Computed values

We ran rev-vdW-DF2//r2SCAN+rVV10 on tetrakis(dimethylamido)hafnium adsorbed on bare W(110) surface (1.13 nm² cell) (remark: this method missed its lab check on desorption) and found that its energy of molecular adsorption, with negative values meaning bound is -3.41 eV.
We ran rev-vdW-DF2//r2SCAN+rVV10 on tricarbonyl(1,3-cyclohexadiene)ruthenium adsorbed on a full inhibitor layer of acetic acid (bound by AcOH → C2H3O2* + ½ H2; 7.6 per nm²) on bare Ru(0001) (1.57 nm² cell) (remark: not checked against measurements) and found that its energy of molecular adsorption, with negative values meaning bound is -0.39 eV.
We ran HSE06-D3(BJ)//r2SCAN+rVV10 on H2 adsorbed on methylated amorphous SiO2 (a model of SiOCH), with 2.8 Si-CH3 and 1.4 OH per nm², carrying the product of O-H* + MoOCl4 → O-MoOCl3* + HCl (1.45 nm² cell) (remark: not checked against measurements; one patch of a glass that a learned potential made; the reference surface relaxed to a lower form; the slab may have a lower form) and found that its energy of molecular adsorption, with negative values meaning bound is -0.10 eV.
We ran ωB97M-V//r2SCAN+rVV10 on dimethylbis(methylcyclopentadienyl)hafnium adsorbed on hydroxylated m-ZrO2(-111) slab carrying 4.5 bridging OH per nm² (1.33 nm² cell) (remark: not checked against measurements) and found that its energy of molecular adsorption, with negative values meaning bound is -1.24 eV.
We ran rev-vdW-DF2//r2SCAN+rVV10 on RuO4 adsorbed on Al2O3 (amorphous, 7.2 surface F per nm²) (1.11 nm² cell) (remark: not checked against measurements; one patch of a glass that a learned potential made; the slab has a lower form) and found that its energy of molecular adsorption, with negative values meaning bound is -0.76 eV.
We ran rev-vdW-DF2//r2SCAN+rVV10 on HfCl4 adsorbed on a full inhibitor layer of (dimethylamino)trimethylsilane (bound by SiMe3(NMe2) + H* → SiC3H9* + C2H7N; 2.5 per nm²) on amorphous HfO2 with 6.7 OH per nm² (1.19 nm² cell) (remark: not checked against measurements; one patch of a glass that a learned potential made) and found that its energy of molecular adsorption, with negative values meaning bound is -0.80 eV.
We ran r2SCAN+rVV10 on benzaldehyde adsorbed on amorphous Si3N4 with 4.3×10¹⁴ cm⁻² NH2 and 4.3×10¹⁴ cm⁻² NH (1.16 nm² cell) (remark: not checked against measurements; one patch of a glass that a learned potential made; the slab has a lower form) and found that its energy of molecular adsorption, with negative values meaning bound is -0.83 eV.
We ran RPBE//r2SCAN+rVV10 on triethylaluminium adsorbed on bare Cu(111) surface (0.88 nm² cell) (remark: not checked against measurements; crowded by its periodic images) and found that its energy of molecular adsorption, with negative values meaning bound is 0.66 eV.
When pyridine adsorbed on bare Mo(110) surface (1.12 nm² cell) is calculated with optB88-vdW//r2SCAN+rVV10 (remark: not checked against measurements), the energy of molecular adsorption, with negative values meaning bound is -2.65 eV.
We ran r2SCAN+rVV10 on bis(ethylcyclopentadienyl)ruthenium adsorbed on a full inhibitor layer of trichloro(propyl)silane (bound by Si(nPr)Cl3 → SiC3H7Cl2* + Cl*; 1.7 per nm²) on clean TiN(100) (1.78 nm² cell) (remark: not checked against measurements) and found that its energy of molecular adsorption, with negative values meaning bound is -0.89 eV.